When orthorhombic MoRu2 [Cmcm, No. 63] is calculated with r2SCAN, the ρ is 11.63 g/cm3, the energy relative to competing phases is 79 meV atom⁻¹, the cohesive energy is 6.04 eV/atom and the electronic density of states at the Fermi level N(EF) is 0.95 per eV per atom.

When MgBeSn2P4 [I-4] is calculated with r2SCAN, the ρ is 3.67 g/cm3 and the cohesive energy is 3.52 eV/atom.

When FeZn [P4/mmm] is calculated with r2SCAN, the ρ is 8.04 g/cm3, the energy relative to competing phases is 9 meV atom⁻¹, the cohesive energy is 3.07 eV/atom and the electronic density of states at the Fermi level N(EF) is 0.40 per eV per atom.

When monoclinic In3Te2S2 [C2/m, No. 12] is calculated with r2SCAN, the ρ is 5.89 g/cm3, the energy relative to competing phases is 100 meV atom⁻¹, the cohesive energy is 3.02 eV/atom and the electronic density of states at the Fermi level N(EF) is 0.23 per eV per atom.

When Y3Ni4B4C3 [I4/mmm] is calculated with r2SCAN, the ρ is 6.01 g/cm3, the energy relative to competing phases is 1 meV atom⁻¹, the cohesive energy is 6.20 eV/atom and the electronic density of states at the Fermi level N(EF) is 0.29 per eV per atom.

When tetragonal Ca2HgCdSe4 [I-42m, No. 121] is calculated with r2SCAN+rVV10, the ρ is 4.64 g/cm3, the energy relative to competing phases is 217 meV atom⁻¹ and the cohesive energy is 3.35 eV/atom.

We ran r2SCAN on orthorhombic CePt2Au3 [Imm2, No. 44] and found that its ρ is 16.20 g/cm3, its energy relative to competing phases is -9 meV atom⁻¹, its cohesive energy is 4.94 eV/atom and its electronic density of states at the Fermi level N(EF) is 0.38 per eV per atom.

We ran r2SCAN on cubic Sr6In2N [Fm-3m, No. 225] and found that its ρ is 4.12 g/cm3, its energy relative to competing phases is -1 meV atom⁻¹, its cohesive energy is 2.79 eV/atom and its electronic density of states at the Fermi level N(EF) is 0.56 per eV per atom.